Relaxed structures from a DFT study of Sr on Hf's site next to Zr on Hf's site in HfO2 (P21/c)

They can include metastable forms, forms that only their symmetry keeps from distorting, and reference structures, such as a clean host or a free molecule. Many lattices were held, and may come from another functional. Learned potentials proposed many of the starting structures, and made any amorphous part.

A supercell with the defect (46 Hf, 96 O, 1 Sr and 1 Zr atoms, charge -2), relaxed in r2SCAN:
144
Lattice="-4.2489 10.3633 -5.2169 4.2489 10.3633 5.2169 11.0918 -5.1816 -5.2374" pbc="T T T"
Sr 7.738 5.317 -8.969
O 6.01 6.617 -7.826
O 6.49 3.699 -7.668
O 6.697 9.058 -7.743
O 8.472 0.866 -7.044
O 3.315 6.007 -7.009
O 8.472 11.249 -7.032
Hf 5.084 4.972 -6.753
O 8.537 6.072 -6.815
Hf 5.095 10.13 -6.765
Hf 7.283 2.354 -6.317
Hf 2.195 7.549 -6.317
Hf 7.291 7.534 -6.312
O 8.985 -1.684 -6.035
O 9.01 3.432 -6.039
O 3.9 3.453 -6.028
O -1.21 8.635 -6.03
O 3.921 8.618 -6.047
O 9.019 8.662 -6.033
O 10.742 -3.827 -5.487
O 10.845 1.273 -5.351
O 5.723 1.251 -5.341
O 0.647 6.406 -5.348
O 5.721 6.42 -5.287
O 10.878 6.454 -5.315
O 0.63 11.598 -5.337
O 5.71 11.61 -5.346
O 10.833 11.569 -5.345
O 6.226 3.924 -5.099
O 1.124 9.092 -5.125
O 6.216 9.11 -5.124
O -2.174 12.321 -4.456
O 8.035 1.717 -4.401
O 2.924 6.928 -4.403
O 2.922 12.094 -4.412
O 8.014 12.079 -4.428
O 7.999 6.969 -4.342
Hf 9.757 2.808 -4.156
Hf 9.729 13.151 -4.162
Hf 9.791 -2.4 -4.146
Hf 4.66 2.814 -4.14
Hf -0.421 7.959 -4.133
Hf 4.658 7.987 -4.141
Hf 9.759 7.986 -4.147
Zr -0.462 13.186 -4.149
Hf 4.645 13.159 -4.147
Hf 6.874 0.204 -3.699
Hf 11.984 0.229 -3.718
Hf 1.769 5.392 -3.701
Hf 6.866 5.403 -3.702
Hf 11.975 5.408 -3.714
Hf 1.748 10.56 -3.685
Hf 6.862 10.568 -3.711
Hf 11.981 10.572 -3.727
Hf 6.865 15.76 -3.713
O 3.507 4.349 -3.455
O 8.594 -0.878 -3.428
O 8.592 4.332 -3.446
O 3.513 9.525 -3.445
O 8.592 9.509 -3.433
O 3.485 14.683 -3.442
O 8.571 14.693 -3.449
O -1.374 9.452 -3.339
O 10.4 11.627 -2.76
O 5.302 1.332 -2.728
O 10.398 1.336 -2.743
O 0.193 6.506 -2.719
O 5.301 6.532 -2.711
O 10.388 6.508 -2.734
O 0.217 11.703 -2.694
O 5.31 11.698 -2.738
O 5.286 16.883 -2.739
O 5.793 -1.342 -2.508
O 5.799 3.844 -2.51
O 10.884 3.846 -2.525
O 0.68 3.861 -2.509
O 0.854 9.012 -2.467
O 5.804 9.027 -2.511
O 10.9 9.007 -2.519
O 0.697 14.236 -2.479
O 5.785 14.201 -2.512
O 2.491 0.849 -1.787
O 7.608 0.844 -1.8
O 7.591 6.019 -1.777
O 2.513 6.053 -1.808
O 12.702 6.06 -1.836
O 2.532 11.246 -1.806
O 7.61 11.221 -1.805
O 2.51 16.397 -1.804
Hf 4.216 -0.226 -1.523
Hf -0.899 4.967 -1.518
Hf 4.248 4.983 -1.535
Hf 9.328 4.966 -1.537
Hf -0.888 10.142 -1.497
Hf 9.339 10.145 -1.546
Hf 4.232 10.153 -1.538
Hf -0.9 15.327 -1.52
Hf 4.226 15.323 -1.537
Hf 1.333 2.395 -1.092
Hf 6.435 2.365 -1.095
Hf 11.522 2.377 -1.112
Hf 1.346 7.558 -1.087
Hf 6.439 7.559 -1.091
Hf 11.552 7.56 -1.098
Hf 1.329 12.74 -1.085
Hf 6.445 12.741 -1.095
Hf 1.304 17.923 -1.096
O 3.094 3.478 -0.903
O 8.167 3.43 -0.843
O 13.154 3.513 -0.824
O 3.083 8.637 -0.812
O 8.166 8.624 -0.831
O 3.059 13.819 -0.817
O 4.868 6.448 -0.103
O 9.971 6.439 -0.128
O 4.882 11.618 -0.134
O 0.104 19.309 -0.061
O 5.4 3.949 0.086
O 10.444 3.929 0.098
O 0.236 3.964 0.096
O 0.24 9.11 0.117
O 5.384 9.114 0.09
O 10.465 9.112 0.098
O 0.26 14.27 0.117
O 5.371 14.278 0.107
O 2.07 6.934 0.819
O 7.176 6.919 0.812
O 12.276 6.917 0.8
O 2.093 12.075 0.802
O 7.184 12.097 0.812
O 2.06 17.273 0.803
Hf 3.802 8 1.082
Hf 8.904 7.989 1.074
Hf 3.8 13.169 1.081
Hf 6.006 5.4 1.526
Hf 6.008 10.58 1.51
O 2.656 4.406 1.775
O 2.606 9.498 1.792
O 7.742 9.505 1.786
O 2.616 14.668 1.8
O 4.452 11.694 2.449
O 4.443 6.537 2.503
O 4.946 9.042 2.67
Hf 3.342 10.147 3.682
